Li₂GeSSe₂ (space group Cmc2₁, #36) by HSE06 => enthalpy of formation -0.9 eV/atom
SrLaSi₂ (space group Pmc2₁, #26) by PBEsol => room-temperature resistivity 102 uOhm cm
Cd₂SPo (space group I4̄2d, #122) by LDA => V/N 29 Å3/atom
CaSr₂As₂ (space group P3̄m1, #164) by PBEsol (remark: doubtful) => static dielectric constant ε0 19
Ru2PtAl3 (space group Cmmm), at 4.5 GPa by r²SCAN => density of states within about 0.2 eV of the Fermi energy 0.214 states/eV per atom
ordered InP₀.₇₅Sb₀.₂₅ (space group R3m, #160) by optPBE-vdW => VRH shear modulus G 23.69 GPa, aggregate Young's modulus Y (VRH) 61.25 GPa, c11 84.81 GPa, c12 34.14 GPa, c13 27.40 GPa, c33 95.41 GPa
ordered Ga₀.₆₂₅In₀.₃₇₅As (space group P3m1, #156) by r2SCANh => calculated energy gap 0.7 eV
Sc₂Ni₂Te (space group P6̄m2, #187), at the lattice parameters of Y₂Ni₂Te by LDA+U+SOC => density of states within about 0.2 eV of the Fermi energy 1.305 states/eV per atom, largest local magnetic moment (spin contribution) 0.082 Bohr magnetons, maximum absolute site-resolved orbital moment m_orb 0.011 Bohr magnetons
Ca₂SnSe₂S (space group Imm2, #44), (001) plane strained biaxially by +1.5% by HSE06 => calculated direct gap Eg,dir 1.873 eV
Sr3TaVO8 (space group R3m) by HISS => calculated direct gap Eg,dir 6.444 eV
YZrN₂ (space group R3̄m, #166) by rev-vdW-DF2 => enthalpy of formation -2.0 eV/atom
Si3C (space group P-3m1) by PBEsol => V/N 14 Å3/atom
InGaAl₂P₄ (space group Cm, #8), (001) plane strained biaxially by -3% by HSE06 => calculated direct gap Eg,dir 2.382 eV
germanium ditelluride (GeTe₂) (space group P3̄m1, #164) by r²SCAN (remark: without LO-TO splitting) => maximum zone-center phonon frequency (no LO-TO splitting) 163 1/cm
LaGaSi₂ (space group P3̄m1, #164), at the lattice parameters of LaAlSi₂ by PET-MAD-S 1.6 (machine-learned potential) => lowest optical phonon frequency at Γ (imaginary shown as negative) 37.01 1/cm
Bi2S2Te (space group I4/mmm) by SG4 => lowest optical phonon frequency at Γ (imaginary shown as negative) -44.89 1/cm
Sc₂SiS (space group R3̄m, #166) by r²SCAN => enthalpy of formation -1.4 eV/atom
CdZn₅O₆ (space group P3m1, #156) by PBEsol => V/N 12 Å3/atom
strontium orthogermanate (Sr₂GeO₄) (space group P2₁/m, #11) by HSE06 => calculated energy gap 5.4 eV
CuAlSTe (space group Cc, #9), (001) plane strained biaxially by +2% by PBEsol (remark: without LO-TO splitting) => maximum zone-center phonon frequency (no LO-TO splitting) 402 1/cm
Nb₅V₃Au₄ (space group P1, #1) by SevenNet-l3i5 (machine-learned potential) (remark: doubtful: it relaxed to a cell whose proportions differ from the given one's by over 8%) => bulk modulus B0 167 GPa
Rh₂GaSi₂ (space group C2/m, #12) by HSE06 => density of states within about 0.4 eV of the Fermi energy 0.197 states/eV per atom
In₂Al₂N₃Sb (space group Cm, #8) by SevenNet-l3i5 (machine-learned potential) => V/N 18 Å3/atom
InAlN2 (space group P3m1), at 2 GPa by MN15 => calculated direct gap Eg,dir 3.768 eV [experimental value: Al0.5In0.5N (alloy, wurtzite, P63mc): optical gap = 2.56 eV (film, sputtered on sapphire, degenerate n-type 10^20-10^21 cm-3, Burstein-Moss shifted)]